compound  symmetry  theory  net moment [μB per atom]
LiAg4F5  P3m1, trigonal  DFT-r2SCAN  0.00
TiMoRe2  Fm-3m, cubic  DFT-r2SCAN  0.00
K2SeO4  Pnma  DFT-r2SCAN  0.00
Au4In3Sn2Sb  P3m1, trigonal  DFT-PBEsol  0.00
Co3ZnB2  C2/m  DFT-r2SCAN  0.00
ScMnRh2  P4/mmm, tetragonal  DFT-r2SCAN  1.12
LiNb2O5  Cc, monoclinic  DFT-r2SCAN  0.00
CaMgS2  R-3m, rhombohedral  r²SCAN+rVV10  0.00